ordered Ba1.5Sr1.5LaIn4 in I4/mmm, tetragonal | r2SCAN+SOC (remark: doubtful: it includes the strain energy of another functional's geometry) | ΔH_mix relative to Sr3LaIn4 (P4/mmm) and Ba3LaIn4 (P4/mmm) 3.792 meV atom⁻¹
Ba5SrLa2In8 in I4/mmm | PBEsol (remark: doubtful: the cell and its end members may not have kept one structure) | ΔH_mix relative to Sr3LaIn4 (P4/mmm) and Ba3LaIn4 (P4/mmm) -4.761 meV atom⁻¹